Calculated properties

Within DFT (LDA), AlIn3Sc2N6 (space group Pm, no. 6) is found to have a computed largest energy gap near the Fermi level of 1.617 eV and a computed E_LUMO − E_HOMO of 1.617 eV.